Calculated properties

Formula & Symmetry & System & Method & Result & experiment \\
\hline
Al2Te2O5(TeO3)2 & P1 & start: r²SCAN & GW (G0W0 from r²SCAN) & calculated energy gap 6.27 eV & - \\
CeMg2Si2-type Pd2BaAs2 & - & - & DFT (r2SCAN) & average volume per atom 22.3 A^3/atom & - \\
ilmenite cadmium metastannate & R-3 & - & hybrid DFT (HSE06) & calculated smallest direct band-gap energy E_g,dir 2.71 eV; calculated E_g (with SOC) 2.63 eV & band gap = 3.07 eV (ilmenite) \\
Cu4Pr3Si4 & Immm & - & DFT (r2SCAN) & ρ_calc 6.34 g/cm^3; energy above the convex hull of competing phases -11 meV atom⁻¹; total DOS at the Fermi energy 0.38 per eV per atom & - \\
Pd13Ge2 & P-1 & (11-2) surface & DFT (r2SCAN) & E_vac − E_F 5.03 eV & - \\
Ni6Zn5Al & P2/m & - & DFT (r2SCAN) & electrical resistivity due to phonon scattering at 300 K in the direction of highest conductivity (r²SCAN plus any spin-orbit coupling correction) 3.00 μΩ·cm & - \\
MgPdBi & F-43m & - & G0W0 from r²SCAN & τ_e at 2 eV (G₀W₀) 13.8 fs; G₀W₀ IMFP for 2 eV electrons 9.6 nm; G₀W₀ IMFP for 5 eV electrons 2.7 nm; hot-hole lifetime at 2 eV (G0W0) 6.2 fs; hole λ_inel (2 eV, G₀W₀) 3.4 nm & - \\
DyAgIn2 & I4/mmm & - & isotropic Eliashberg theory in r²SCAN & superconducting transition temperature from isotropic Eliashberg theory 0.0 K & - \\